CdIn2SiN4 [I-42m] was studied in MACE-MPA-0 (machine-learned potential), where its mean atomic volume equals 14 Å³/atom. Ca4OS3 [Pmn21] was studied in BEEF-vdW, where its mean atomic volume equals 26 Å³/atom. Within PET-MAD-S 1.6 (machine-learned potential), Zr3Pt2 [P-3m1] (remark: doubtful: it relaxed to a cell whose proportions differ from the given one's by over 8%) is found to have a mean atomic volume of 21 Å³/atom. Within TM, Zr3WSi2 [Fmm2] is found to have a mean atomic volume of 18 Å³/atom. Within PET-OMat-S (machine-learned potential), TaMoSi3C5 [R3m] is found to have a mean atomic volume of 12 Å³/atom. Within DFT (PBEsol), stannite-type Cu2CdGeTe4 is found to have a mean atomic volume of 28 Å³/atom. Within SevenNet-l3i5 (machine-learned potential), Pb3SnS4 [C2/m] (-0.75% biaxial strain in the (001) plane) is found to have a mean atomic volume of 26 Å³/atom. Co3Ni [Pm-3m] was studied in HSE06 hybrid DFT, where its mean atomic volume equals 11 Å³/atom. Within DFT-LDA, MgNiCuZn [F-43m] (at 7.5 GPa) is found to have a mean atomic volume of 12 Å³/atom. Within r2SCAN+D4, SrZn2Cl4F2 [C2/m] is found to have a mean atomic volume of 21 Å³/atom. Within DFT (PBEsol), BePbZnCdS4 [I-4] is found to have a mean atomic volume of 22 Å³/atom. Within PET-OMAD-S (machine-learned potential), ordered Al0.5Ga1.5Se3 [P1] is found to have a mean atomic volume of 24 Å³/atom.